Calculated properties

| Compound | Space group | Functional | Remark | Formation energy from the elements [eV atom⁻¹] | measured |
|---|---|---|---|---|---|
| BiIn3Se2Te4 | R3m | r²SCAN+rVV10 | doubtful: it includes the strain energy of another functional's geometry | -0.41 | - |
| Rb2LiVS4 | Fddd | PET-OMat-S (machine-learned potential) | - | -1.20 | - |
| hexagonal Lu₅Ni₁₉B₆ | P6/mmm | PBE | - | -0.51 | - |
| cubic NiSi₂ | Fm-3m | PBE | - | -0.35 | formation enthalpy -86.5 kJ/mol (298 K) |
| cubic BaSrHfNbO₆ | F-43m | MACE-MPA-0 (machine-learned potential) | - | -3.19 | - |
| Sn2PbTe3 | P-3m1 | PET-MAD-S 1.6 (machine-learned potential) | - | -0.36 | - |
| YScInN3 | I4mm | LDA | - | -1.47 | - |
| hexagonal ZrMoN₂ | P-6m2 | PBEsol | - | -1.09 | - |